Q: What does DFT-PBEsol give for a neutral Bi-on-Ti antisite (6-fold site) in rhombohedral NaBiTi₂O₆ (BNT) (space group No. 146) (supercell size: 40 atoms)?
A: The net spin moment of the cell is 0.944 μB and the largest spin moment on one atom is 0.125 μB.

Q: What does r2SCAN+D3(BJ)-ATM give for a neutral Cu vacancy defect in trigonal AlGaCu₂O₄ (space group No. 164) (supercell size: 32 atoms)?
A: The net spin moment of the cell is 1 μB and the largest spin moment on one atom is 0.165 μB.

Task: estimate the DFT-PBEsol result for an Al dopant on a Sn site (site 1 of 2) in trigonal SnSi₂Ge₃ (space group No. 156) (site fraction 1/8) (remark: doubtful).
Answer: net spin moment of the cell 0.029 μB and largest spin moment on one atom 0.001 μB

Task: estimate the DFT-PBEsol result for a Mo dopant on an In site in rhombohedral GaInO₃ (space group No. 161) (dopant: Mo, 12.5%).
Answer: net spin moment of the cell 2.926 μB

Task: estimate the vdW-DF result for a neutral vacancy in rhombohedral graphite (carbon) ((0001)-oriented, in-plane biaxial strain of -0.75%, supercell size 32 atoms) (remark: doubtful: the moment doesn't fit the electron count, so bands are partly filled on this k-mesh).
Answer: net spin moment of the cell 0.837 μB and largest spin moment on one atom 0.210 μB

Task: estimate the DFT (LDA) result for a neutral Pt vacancy defect in rhombohedral PtCdF₆ (space group No. 148) (supercell size: 32 atoms).
Answer: net spin moment of the cell 3.986 μB and largest spin moment on one atom 0.301 μB

Task: estimate the DFT-r2SCAN result for a Sb dopant on a Ti site in dolomite-type BaB₂TiO₆ (site fraction 1/4).
Answer: net spin moment of the cell 0.999 μB and largest spin moment on one atom 0.299 μB

Q: What does TPSS give for a neutral Se-on-Pb antisite in rock salt lead monoselenide (supercell size: 32 atoms) (remark: doubtful)?
A: The net spin moment of the cell is 0.235 μB and the largest spin moment on one atom is 0.085 μB.

Q: What does PBE+D3(BJ) give for a neutral Ni vacancy defect in rhombohedral NiBrI (space group No. 160) (supercell size: 24 atoms) (remark: doubtful: the moment doesn't fit the electron count, so bands are partly filled on this k-mesh)?
A: The net spin moment of the cell is 3.338 μB and the largest spin moment on one atom is 1.223 μB.

Q: What does DFT (LDA) give for a Sb dopant on a Zr site in orthorhombic Zr₂TiHfO₈ (space group No. 21) (site fraction 1/6)?
A: The net spin moment of the cell is 0.907 μB and the largest spin moment on one atom is 0.163 μB.

Task: estimate the PBEsol+D3(BJ) result for a P dopant on a Si site (site 3 of 3) in moissanite-6H (carborundum) (dopant: P, 4.17%) (remark: doubtful).
Answer: net spin moment of the cell 0.000 μB and largest spin moment on one atom 0.000 μB

Q: What does HSEsol give for a Ga dopant on a Zn site (site 2 of 2) in 4H-zinc monosulfide (space group No. 186) (+1.6% biaxial strain in the (0001) plane, 1/16 doping) (remark: doubtful: a missing or small moment may come from starting with too little spin, or none)?
A: The net spin moment of the cell is 0.000 μB and the largest spin moment on one atom is 0.000 μB.

Task: estimate the DFT (LDA) result for Te substituting for As (site 4 of 4) in GaAl4As4Sb (space group Cm) (1 in 12) (remark: doubtful).
Answer: net spin moment of the cell 0.000 μB and largest spin moment on one atom 0.000 μB

Q: What does HSE06+D3(BJ)-ATM give for F substituting for O in Ba3BAsO3 (space group P63/mmc) (16.7% F) (remark: doubtful)?
A: The net spin moment of the cell is 0.337 μB and the largest spin moment on one atom is 0.015 μB.

Task: estimate the DFT (LDA) result for a neutral Sr vacancy defect in tetragonal Ca₂SrF₆ (space group No. 139) (supercell size: 36 atoms).
Answer: net spin moment of the cell 2 μB and largest spin moment on one atom 0.194 μB

Q: What does DFT-PBEsol give for a Ga dopant on a Ge site (site 1 of 2) in monoclinic SnGe₂Si₃N₈ (space group No. 6) (site fraction 1/4) (remark: doubtful: the moment doesn't fit the electron count, so bands are partly filled on this k-mesh)?
A: The net spin moment of the cell is 0.711 μB and the largest spin moment on one atom is 0.162 μB.

Task: estimate the r2SCAN+D3(BJ) result for a neutral Sn-on-S antisite (site 3 of 3) in Hf2SnS6 (space group P-3m1) (36-atom cell).
Answer: net spin moment of the cell 1.997 μB and largest spin moment on one atom 0.536 μB

Task: estimate the DFT-r2SCAN result for a neutral Cl vacancy in Ca3AsCl3 (space group Pm-3m) (28-atom cell).
Answer: net spin moment of the cell 0.999 μB and largest spin moment on one atom 0.032 μB

Q: What does DFT (LDA) give for a neutral Ga interstitial in NiGa2S4 (space group C2/m) (28-atom cell) (remark: doubtful: the moment doesn't fit the electron count, so bands are partly filled on this k-mesh)?
A: The net spin moment of the cell is 1.565 μB and the largest spin moment on one atom is 0.739 μB.

Q: What does DFT (LDA) give for a neutral Ga vacancy defect in tetragonal GaAlP₂ (space group No. 115) (supercell size: 32 atoms) (remark: doubtful: the moment doesn't fit the electron count, so bands are partly filled on this k-mesh)?
A: The net spin moment of the cell is 1.811 μB and the largest spin moment on one atom is 0.346 μB.

Q: What does DFT-r2SCAN give for a neutral Al vacancy defect (3-fold site) in monoclinic Al₃La₃N₂O₆ (space group No. 8) (supercell size: 28 atoms)?
A: The net spin moment of the cell is 1 μB and the largest spin moment on one atom is 0.304 μB.

Task: estimate the DFT (LDA) result for a neutral Cd vacancy defect in pseudocubic cadmium indium selenide (supercell size: 28 atoms).
Answer: net spin moment of the cell 1.998 μB and largest spin moment on one atom 0.204 μB

Q: What does DFT-PBEsol give for a neutral interstitial Li atom in rhombohedral Ti₂AlCuO₆ (space group No. 146) (supercell size: 40 atoms)?
A: The net spin moment of the cell is 1 μB and the largest spin moment on one atom is 0.163 μB.

Q: What does PBE+D3(BJ) give for a Ta dopant on a Sn site in trigonal SnSSe (space group No. 164) ((0001) biaxial strain ε∥ = -0.8% (ordered-cell indexing), 25% Ta) (remark: doubtful: the moment doesn't fit the electron count, so bands are partly filled on this k-mesh)?
A: The net spin moment of the cell is 0.532 μB and the largest spin moment on one atom is 0.356 μB.